CoCu₃In₆ (112̄0) [P3m1], d_slab = 8.9 Å | GGA-PBEsol (remark: doubtful) | density of states within about 0.2 eV of the Fermi level: 0.402 states/eV per atom
La8PdSn2 [C2/m], (001) surface, 12.9 Å film | GGA-PBEsol | density of states within about 0.2 eV of the Fermi level: 1.117 states/eV per atom
MgY2Se3 [I4/mmm], (110) surface, 11.2 Å film | HSE | density of states within about 0.2 eV of the Fermi level: 0.320 states/eV per atom
SrNiSi₂ [R3̄m] | r²SCAN | density of states within about 0.2 eV of the Fermi level: 0.295 states/eV per atom | mean Fermi velocity: 6.594 10⁵ m/s
ScZr₄In₅ (101) [P4/mmm], d_slab = 9.3 Å | GGA-PBEsol | density of states within about 0.2 eV of the Fermi level: 0.913 states/eV per atom
LaAu₂, film with its surfaces parallel to the (110) planes, thickness ~8 Å, Pt replacing the outermost Au atoms | r²SCAN | density of states within about 0.2 eV of the Fermi level: 0.546 states/eV per atom
FeIr₄Zn, film with its surfaces parallel to the (110) planes, thickness ~8 Å, Co replacing the outermost Fe atoms | r²SCAN | density of states within about 0.2 eV of the Fermi level: 0.995 states/eV per atom | spin polarisation near the Fermi level: -3.80 % | largest spin moment on one atom: 3.133 μB
YRhAu₂ [I4/mmm] | r²SCAN+SOC | density of states within about 0.2 eV of the Fermi level: 0.293 states/eV per atom | mean Fermi velocity: 4.576 10⁵ m/s
Au₅Al (101̄0) [P6̄2m], d_slab = 12.9 Å | HSE | density of states within about 0.2 eV of the Fermi level: 0.274 states/eV per atom
Zr4NiGa [I422], (100) surface, 6.7 Å film | LDA | density of states within about 0.2 eV of the Fermi level: 1.054 states/eV per atom
Sc4ZrAg5 [P4/mmm] | r²SCAN | density of states within about 0.2 eV of the Fermi level: 0.890 states/eV per atom
V₂W (101̄0) [P3̄m1], d_slab = 3.7 Å | v2-sregTM | density of states within about 0.2 eV of the Fermi level: 1.285 states/eV per atom
Mg2ScCu [I4/mmm], (100) surface, 8.9 Å film | r²SCAN | density of states within about 0.2 eV of the Fermi level: 0.730 states/eV per atom
Sc3Rh4Zn [R-3m] | HISS | density of states within about 0.2 eV of the Fermi level: 0.207 states/eV per atom
Cu₈GaAl₂ (100) [P1̄], d_slab = 3.5 Å | GGA-PBEsol | density of states within about 0.2 eV of the Fermi level: 0.398 states/eV per atom
dinickel silicide (Ni₂Si) [P4/nmm], (100) facet, d_slab = 11.9 Å | r²SCAN | density of states within about 0.2 eV of the Fermi level: 0.353 states/eV per atom
BaCu2Al [Pmmn] | HSE12 | density of states within about 0.2 eV of the Fermi level: 0.388 states/eV per atom
Au5Cu [P-62m], (10-10) surface, 4.2 Å film | GGA-PBEsol | density of states within about 0.2 eV of the Fermi level: 0.252 states/eV per atom
Y₃Zn₂Ga (110) [P4/mmm], d_slab = 9.9 Å | HSE | density of states within about 0.2 eV of the Fermi level: 0.827 states/eV per atom
B2 ScAu (110), d_slab = 19.0 Å | LDA | density of states within about 0.2 eV of the Fermi level: 0.902 states/eV per atom
Ti3W3Al2 [R32], (10-10) surface, 4.1 Å film | r²SCAN+SOC | density of states within about 0.2 eV of the Fermi level: 0.861 states/eV per atom
BaMgCu₂ (112̄0) [R3̄m], d_slab = 6.8 Å | GGA-PBEsol (remark: doubtful) | density of states within about 0.2 eV of the Fermi level: 0.512 states/eV per atom
Sc2CuGa2 [C2/m], (010) surface, 4.1 Å film | GGA-PBEsol | density of states within about 0.2 eV of the Fermi level: 1.120 states/eV per atom
Pt₃Cu₂In (010) [Cmmm], d_slab = 18.1 Å | r²SCAN+SOC | density of states within about 0.2 eV of the Fermi level: 0.383 states/eV per atom